DFT results

| compound | symmetry | functional | optical anisotropy Δn | RI | experiment |
|---|---|---|---|---|---|
| wurtzite GaAs | - | HSE06, of the electrons alone, at long wavelengths | 0.054 | 3.240 | GaAs (F-43m): refractive index 3.6 (at 1-2 THz) |
| rhombohedral SbI3 | - | r2SCAN, of the electrons alone, at long wavelengths | 0.361 | 2.592 | size of the birefringence 0.46 (single crystal, at 700 nm, 295 K, uniaxial negative), refractive index 2.78 (at 589 nm, 298 K) |
| PbZnTe2 | P3m1, trigonal | r2SCAN, of the electrons alone, at long wavelengths | 0.087 | 3.346 | - |
| PaPS | P2_1/c, monoclinic | r2SCAN, of the electrons alone, at long wavelengths | 0.601 | 4.131 | - |
| MgSO4 | Cmcm | r2SCAN, of the electrons alone, at long wavelengths | 0.014 | 1.589 | refractive index 1.56 (orthorhombic, at 589 nm, single value) |
| PbBi2Te2Se2 | R-3m, rhombohedral | r2SCAN, of the electrons alone, at long wavelengths | 0.663 | 4.333 | - |
| Sr2CaICl5 | Pca21 | r2SCAN, of the electrons alone, at long wavelengths | 0.019 | 1.750 | - |
| BaAg2Se2 | P-3m1 | r2SCAN, of the electrons alone | 0.046 | 2.690 | - |
| PbCl2 | Fm-3m, cubic | r2SCAN, of the electrons alone, at long wavelengths | 0.000 | 2.071 | PbCl2 (cotunnite, Pnma): refractive index 2.199 (at 589 nm) |
| Na2ZrSe3 | C2/m, monoclinic | r2SCAN, of the electrons alone, at long wavelengths | 0.443 | 2.570 | - |
| PbClF | Pnma, orthorhombic | HSE06, of the electrons alone, at long wavelengths | 0.024 | 1.979 | PbClF (matlockite, P4/nmm): refractive index 2.1 (at 589 nm) |
| AuAlGeTe3 | R3m, rhombohedral | r2SCAN, of the electrons alone, at long wavelengths | 0.881 | 4.731 | - |
| KSnAs | P6_3mc, hexagonal | r2SCAN, of the electrons alone, at long wavelengths | 0.673 | 2.960 | - |
| NaCuZrS3 | Cmcm | r2SCAN, of the electrons alone, at long wavelengths | 0.814 | 2.824 | - |
| RbICl | I4/mmm | r2SCAN, of the electrons alone, at long wavelengths | 0.625 | 1.801 | - |
| SnI2 | Pnma, orthorhombic | r2SCAN, of the electrons alone, at long wavelengths | 0.301 | 2.580 | - |